We ran DFT-HSE06 on Sb on Se's site in MgZn7Se8 (F-43m) (an ordered alloy, on the 16e site with 4 Zn neighbours at a mean 2.47 Å) and found that its shortest Sb–Zn bond length, q = -1 is 2.52 angstrom and its distance of the Sb atom from the lattice site, charge -1 is 0.01 angstrom.